formula  space group  theory  400–700 nm absorption cross section per volume of a sphere in water in the small-particle limit [μm²/μm³]  700–1350 nm absorption cross section per volume of a sphere in water in the small-particle limit [μm²/μm³]
Fe2CuAl  F-43m  DFT (r2SCAN)  19  7.9
La2Ag3Al5  Ibam  DFT (r2SCAN)  17  7.4
1T-PtSe2  P-3m1  r²SCAN+rVV10  11  3.2
ZrPt₄In  Cmcm, #63  DFT (r2SCAN)  9.5  3.5
Mg3Ag2In  P4/mmm  DFT (r2SCAN)  9.3  1.7
Rh₂ZnGa  Pmma, #51  DFT (r2SCAN)  17  7.7
PdIn₆Sn₂  Amm2, #38  DFT (r2SCAN)  7.6  1.8
Ca₃Rh₂Bi₄  C2/m, #12  r²SCAN+rVV10  17  5.9
Zn₄InSn  F4̄3m, #216  DFT (r2SCAN)  2.3  0.59
LaY₂In₂  Cmcm, #63  DFT (r2SCAN)  16  4.1
LiNi3Ge  Cmcm  DFT (r2SCAN)  21  5.5
TiPt₄Zn₃  Pmma, #51  DFT (r2SCAN)  12  4.0